First-principles data

According to HSE06, a neutral arsenic antisite on the indium site (As_In) in CuPt-ordered In0.5Ga0.5As (periodic cell with 28 atoms) has a calculated largest energy gap near the Fermi level of 0.298 eV, a calculated HOMO-LUMO gap of 0.298 eV and a highest spin magnetic moment among all atomic sites of 0.000 Bohr magnetons. Experimentally, undoped In0.5Ga0.5As (alloy, F-43m) has a band gap of 0.75 eV.
At the PBE level, PtCu2(11-20) (P-3m1) (4.0 Å slab) shows a γ_surf of 1.8 J m⁻².
According to r2SCAN, HfTiGe2Si2 (F222) has an average volume per atom of 16 Å³/atom.
At the RPBE level, titanium monoselenide(100) (Pnma) (9.6 Å slab) (remark: doubtful: the cells may differ in a second way, such as a distortion that only some of them made, so their differences needn't come from the stated change) shows a N(E) within ~0.2 eV of E_F of 0.784 states/eV per atom.
According to PBEsol, ruthenium diselenide(001) (Pa-3) (11.9 Å slab) has a conduction band minimum below the vacuum level of 4.6 eV.
At the LAK level, Ba4BiSb (I4mm) shows a N(E) within ~0.4 eV of E_F of 0.515 states/eV per atom.
At the PBEsol level, a titanium substitutional on antimony (Ti_Sb) in a sheet of SnSb2Te4 (on 1 of 8 sublattice sites) (remark: doubtful) shows a vacuum work function of 4.2 eV.
According to WC, manganese(110) (Fm-3m) (16.1 Å slab) (remark: doubtful) has a N(E) within ~0.2 eV of E_F of 1.491 states/eV per atom.
According to PBE, In3AlNP3 (Amm2) has a calculated HOMO-LUMO gap of 0.000 eV.
According to MACE-MPA-0 (machine-learned potential), CsAg3Cl4 (Pm-3m) has a Θ_D (elastic) of 140.1 K.
At the PBE level, GaIn2PAs2(100) (I-4m2) (4.2 Å slab) shows a conduction band minimum below the vacuum level of 3.8 eV.
According to PBEsol, a sheet of CdBiO2Cl has a conduction band minimum below the vacuum level of 3.6 eV.
According to PBE, L12 Pt3Al(111) (6.7 Å slab) has a N(E) within ~0.2 eV of E_F of 0.895 states/eV per atom.
According to PBE, a film with its surfaces parallel to the (110) planes of iron rhodium (ca. 11 Å thick) has a N(E) within ~0.2 eV of E_F of 0.889 states/eV per atom, a spin polarization near the Fermi level of -67.48 % and a highest spin magnetic moment among all atomic sites of 3.220 Bohr magnetons.
At the AM05 level, a neutral platinum monovacancy (V_Pt) (site 2 of 3) in Pt3Zn3Al2 (Pm) (32-atom supercell, referenced to the pure elements) (remark: doubtful: it includes the strain energy of another functional's geometry) shows a ΔE_f of 2.1 eV.
At the revPBE+D3(BJ) level, the (100) surface of InGa2As3 (Imm2) (6.1 Å film) shows a calculated smallest direct gap of 0.795 eV.
At the r2SCAN level, a neutral Al vacancy (5-fold site) in α-Al2S3 (P61) (30-atom cell) shows a net spin magnetisation per cell of 1 Bohr magnetons and a highest spin magnetic moment among all atomic sites of 0.326 Bohr magnetons.
At the PBE+D3(BJ) level, an aluminum substitutional on hafnium (Al_Hf) (site 1 of 2) in HfSeS (P3m1) (on 1 of 8 sublattice sites) (remark: doubtful) shows a net spin magnetisation per cell of 0.254 Bohr magnetons and a highest spin magnetic moment among all atomic sites of 0.020 Bohr magnetons.
According to r2SCAN, PbSn4Se5(110) (I4/mmm) (6.0 Å slab) has a mean nearest-neighbour distance of 2.729 angstrom, a distance between the top and bottom atomic planes of the slab of 2.858 angstrom and a shortest interatomic distance d_min of 2.706 angstrom.
According to PBE, Zr2CN (P4/mmm) has a volumetric mass density of 6.878 g/cm3, a mean nearest-neighbour distance of 2.324 angstrom, a mean N–neighbor distance (6 nearest neighbors) of 2.326 angstrom and a mean C–neighbor distance (6 nearest neighbors) of 2.326 angstrom.
At the PBE level, a neutral silicon monovacancy (V_Si) in titanium orthosilicate (P-6m2) (36-atom supercell, referenced to the pure elements) shows a ΔE_f of 16.1 eV.
According to PBE+D3(BJ), Mo4S3Se2Te3 (Pm) has a mean Mo–neighbor distance (6 nearest neighbors) of 2.552 angstrom.
At the PET-MAD-S 1.6 (machine-learned potential) level, Pb substituting for Al in Sc3AlN4 (I4/mmm) (1 in 4) shows a substitutional energy of 4.8 eV.
According to MACE-MPA-0 (machine-learned potential), ScInGa4Al2N8 (I-4m2) has an E_f of -0.8 eV atom⁻¹.
According to PBEsol+D3(BJ), a (110) film of AlAs (about 14 Å thick) has a conduction band minimum below the vacuum level of 4.6 eV.
At the PBE level, Al3N2As(100) (Imm2) (4.9 Å slab) shows a γ_surf of 1.1 J m⁻².
At the LDA level, InGaNSb(11-20) (R3m) (7.8 Å slab) shows an IP of 4.6 eV.
According to PBE, carbon(10-11) (R-3) (H-terminated 7.1 Å slab) has an IP of 4.2 eV.
At the LDA level, a nanosheet of NiO8ICl (R3) (1 monolayer) (remark: doubtful) shows a conduction band minimum below the vacuum level of 6.9 eV.
According to PBEsol, RhCuAg2 (Cmmm) has a K_0 of 165 GPa.
At the optB88-vdW level, PtCu(11-20) (P-6m2) (8.2 Å slab) shows a N(E) within ~0.2 eV of E_F of 0.821 states/eV per atom.
According to HSE06@PBE, zinc-blende cadmium sulfide(110) (F-43m) (6.2 Å slab) has an IP of 6.5 eV. As measured, CdS (phase not stated) has an ionisation energy of 6.7 eV (single crystal, (110) face, 1x1 surface).